Zr3GeC2 (No. 194) was studied in r²SCAN, where its compression modulus equals 172 GPa.
Within r²SCAN, Ag11ZnV12F72 (No. 12) is found to have a calculated energy gap of 0.0 eV.
Within r2SCAN+rVV10, CuZn2GaTe4 (I-42m) is found to have a surface energy γ of the (001) face with its energetically favored termination of 0.509 J/m^2.
MgBeTe2 (No. 122) was studied in the study of doping limits (r2SCAN, against HSE06's band edges), where its n-type doping limit below the CBM equals 0.62 eV, its p-type Fermi-level pinning energy above the valence-band maximum equals -0.29 eV and its higher of the two doping limits, each measured into the gap from its band edge equals 0.62 eV.
The (331) surface of Heusler Pd2ZrAl was studied in r²SCAN, where its surface energy equals 1.7 J/m^2.
Within the study of doping limits (r2SCAN, against HSE06's band edges), orthorhombic CaTiO3 (Pnma) is found to have an n-type doping limit below the CBM of -1.00 eV and a p-type Fermi-level pinning energy above the valence-band maximum of 1.29 eV.
Within r2SCAN+U, Cs2CaV2O7 (No. 14) is found to have a compression modulus of 34 GPa.
Within r²SCAN, the (100) surface of Pd4CdSi2 (P42/mnm) (slab: large) is found to have a meta-GGA (r2SCAN) adsorption energy for *H of -0.37 eV, a CO adsorption energy (r2SCAN) of -1.223 eV and a difference in adsorption energy (H minus CO) at the r2SCAN level of 0.85 eV.
Cd3BeS4 (No. 121) was studied in r²SCAN (remark: no self-trapped carrier was found), where its stabilisation energy of the self-trapped hole relative to the delocalised hole equals 0.00 eV.
Pd3Ge2 (No. 63) was studied in r²SCAN, where its compression modulus equals 151 GPa.
Within HSE06+D3, wolframite-type ScTaO4 (P2/c) is found to have a total magnetic moment per atom of 0.0 μB/atom.
Ti6Fe7Al17 (No. 225) was studied in r²SCAN, where its maximum local moment m_max equals 2.19 Bohr magnetons, its magnetic polarization J equals 0.05 T, its magnitude of the spin polarization at the Fermi level equals 24 % and its magnetic energy difference ΔE = E_other − E_FM (lowest-energy other order) equals -110.1 meV per magnetic atom.
The (010) surface of Mg2IrO4 (No. 20) was studied in r²SCAN, where its surface energy equals 1.4 J/m^2.
The (010) surface of AgSi2P3 (Cc) (against: water) was studied in band alignment (HSE06, as a correction to r2SCAN+rVV10), where its HSE06 driving force for photocatalytic H₂ evolution at pH 7 equals -0.29 eV, its band-edge overpotential for oxygen evolution χ(O₂) at pH 7 (HSE06) equals -0.07 eV and its min(HER margin, OER margin) at pH = 7 from HSE06 equals -0.29 eV.
Aurivillius-phase SrBi2Ta2O9 (No. 36) was studied in G0W0@r2SCAN, where its calculated G0W0 band gap equals 4.18 eV. When SrBi2Ta2O9 (Cmc21) is measured, the band gap is 3.94 eV (photoconductivity).
Within r2SCAN+rVV10, the (100) surface of Cu6TaNbTe8 (No. 115) is found to have a surface energy of 0.7 J/m^2.
The (0001) surface of 4H-SnS2 was studied in r²SCAN, where its surface energy equals 0.0 J/m^2.
Within r²SCAN, Co2Al5 (No. 194) is found to have an rms electron velocity at the Fermi level of 4.68 10⁵ m/s, a Drude plasma frequency for E ∥ a of 2.47 eV, an ω_p,b of 2.47 eV and a plasma energy along the c direction of 1.77 eV.
Pt on In's site in In6MoO12 (R-3) was studied in the study of a defect (r2SCAN, against HSE06's band edges), where its ΔE_f of the defect at midgap under optimal growth conditions for its formation equals 0.73 eV.
YSc3O6 (No. 11) was studied in r²SCAN, where its average volume per atom equals 12 Å³ per atom.
Pt4Si (No. 129) was studied in r²SCAN, where its compression modulus equals 242 GPa.
Within r²SCAN, tetragonal Na3PS4 is found to have a crystal density of 2.24 g/cm^3, a decomposition energy (negative if stable) of -44 meV atom⁻¹ and an energy of cohesion of 3.36 eV/atom. When Na3PS4 (cubic, I-43m) is measured, the density is 2.2 g/cm³ (approximate value).
Within r²SCAN, the (011) surface of La6MgCo2 (No. 71) (spin-restricted) is found to have a surface energy of 0.8 J/m^2.
SrSc2Te4 (No. 62) was studied in r2SCAN+rVV10, where its total magnetic moment per atom equals 0.0 μB/atom.
Within HSE06, as a correction to r2SCAN+rVV10, the (110) surface of ZnMnSi2O6 (No. 15) (remark: about 0.6 eV less on a face of like energy) is found to have an ionisation energy calculated with HSE06 of 7.04 eV and a hybrid-functional (HSE06) electron affinity at the most stable facet of 3.07 eV.
Within r²SCAN, ScMg2Cu (No. 63) is found to have a crystal density of 3.32 g/cm^3, a decomposition energy (negative if stable) of 36 meV atom⁻¹, an energy of cohesion of 2.94 eV/atom and a D(E_F) of 0.66 per eV per atom.
Within r2SCAN+rVV10, Eu3InO (No. 221) is found to have an average volume per atom of 25 Å³ per atom.
The (310) surface of Hf2In (No. 140) was studied in r²SCAN, where its surface energy equals 1.6 J/m^2.
Ta3Nb2B6 (No. 65) was studied in r²SCAN, where its shear modulus G equals 223 GPa and its elastic modulus equals 534 GPa.
Within r2SCAN+U, a neutral O vacancy in Gd2MoO6 (C2/c) is found to have a change in total cell magnetization due to one vacancy of 0.00 Bohr magnetons.
Within r²SCAN, NaAgBi (No. 187) is found to have a shear modulus G of 17 GPa and an elastic modulus of 45 GPa.
Within RPBE, the (0001) surface of CuGeAsSe (No. 160) (remark: relaxed again to a volume 9% larger than its try's) is found to have an O adsorption energy (RPBE) of 1.12 eV, a RPBE-calculated adsorption energy E_ads for CO of -0.57 eV and a RPBE ΔΔE_ads (O − CO) of 1.69 eV.